Simulation summary

Calculations on P diffusion along the coincident-site Cu(111)/TaN(0001) heterointerface (Ta-terminated, WC-type TaN) (4:3 coincidence cell, rotation angle 30°, TaN strained by -0.6% and -0.6%) with RPBE (remark: the same calculation in r2SCAN missed its lab check; an idealized interface; may depend on the cell's width) yield an activation energy in the easiest direction minus the bulk value of -0.60 eV and a minimum Q_gb plus segregation energy, relative to lattice diffusion of -1.37 eV.